Simulation summary

When Sc$_8$Zr$_2$ZnHg (I4/mmm) (+2% [110] uniaxial strain) is calculated with PET-OMAD-S (machine-learned potential), the strain energy is 1.800 meV atom⁻¹ and the uniaxial stress (tension positive) is 1.189 GPa.